Within DFT (r2SCAN), Au2VTi5 [P-4m2] is found to have a titanium 3d occupation number per atom of 3.0, a DOS-weighted average of E − EF over occupied Ti 3d states of -1.27 eV, a vanadium 3d occupation number per atom of 3.9, a DOS-weighted average of E − EF over occupied V 3d states of -1.29 eV, a gold 5d occupation number per atom of 9.4 and a DOS-weighted average of E − EF over occupied Au 5d states of -5.60 eV.